rhombohedral Ir8O [R-3m] was studied in r²SCAN, where its shear elastic modulus equals 143 GPa and its modulus of elasticity equals 367 GPa.
Within r2SCAN+rVV10, against HSE06's band edges, an interstitial hydrogen atom (H_{i}) in rhombohedral GaSiAsS [R3m] is found to have a donor CTL below the CB minimum of 0.88 eV, an acceptor ionization energy of 0.82 eV, a distance of the deepest charge transition level from the closer band edge of 0.82 eV and a formation energy of H_i⁺ at the VBM of 0.87 eV.
9R-SiC was studied in HSE06+D3, where its calculated energy gap equals 3.2 eV. Experimentally, SiC (4H, P63mc) has a band gap of 3.3 eV (approximate).
monoclinic Ba2Si3O8 [P21/c] was studied in r²SCAN, where its bulk modulus B0 equals 56 GPa.
SrRuO3 [Pnma] was studied in r²SCAN, where its ΔEf equals -2.1 eV per atom.
Within r2SCAN+rVV10, PbSnTe3 [Pnma] is found to have a ΔEf of -0.3 eV per atom.
monoclinic Ta3AlSi5 [C2] was studied in GGA-PBEsol, where its total magnetic moment per atom equals 0.0 μB/atom.
the trigonal Ta4Au2C3(0001) surface [P-3m1] (sites: 2) was studied in the study of adsorption in the RPA (on RPBE's orbitals and structures), where its RPA energy of CO bound to a single surface atom minus that at its lowest-energy other site equals -0.36 eV.
hexagonal Mn2W3N5 [P-6m2] was studied in r²SCAN, where its shear elastic modulus equals 128 GPa and its modulus of elasticity equals 332 GPa.
Sc2SbSe [Fd-3m] was studied in r²SCAN, where its total magnetic moment per atom equals 0.0 μB/atom.
Within the study of doping limits (r2SCAN, against HSE06's band edges), triclinic TmSbO4 [P-1] is found to have an n-type Fermi-level pinning position below the conduction band edge of 0.10 eV and a p-type Fermi-level pinning energy above the valence-band maximum of 1.70 eV.
Within GGA-PBEsol, C49 TiGe2 is found to have a ΔEf of -0.5 eV per atom.